Computed values

Cs2Np2PO4F7 (P2_1/c); DFT-r2SCAN; Np spin moment magnitude (with SOC): 2.46 μ_B; total spin magnetic moment with spin-orbit coupling: 5.74 μB per formula unit
AuPt3Pd12 (P4/mmm); DFT-r2SCAN; Pd spin moment magnitude (with SOC): 0.27 μ_B; Pt spin moment magnitude (with SOC): 0.30 μ_B; total spin magnetic moment with spin-orbit coupling: 3.96 μB per formula unit
V2TaZrGe2 (P4mm); DFT-r2SCAN; V spin moment magnitude (with SOC): 0.69 μ_B
CoHf2As2 (P6_3/mmc); DFT-r2SCAN; Co spin moment magnitude (with SOC): 0.83 μ_B; total spin magnetic moment with spin-orbit coupling: 0.83 μB per formula unit
PaNi2TeO8 (Cmmm); r2SCAN+U; Ni spin moment magnitude (with SOC): 1.57 μ_B; total spin magnetic moment with spin-orbit coupling: 3.05 μB per formula unit
KHg2PdBr8 (P-1); r2SCAN+rVV10; Pd spin moment magnitude (with SOC): 0.48 μ_B
URb3I2Cl6 (C2/m); r2SCAN+U; U spin moment magnitude (with SOC): 1.07 μ_B; total spin magnetic moment with spin-orbit coupling: 0.93 μB per formula unit
RuTlOCl4 (C2/m); r2SCAN+rVV10; Ru spin moment magnitude (with SOC): 0.70 μ_B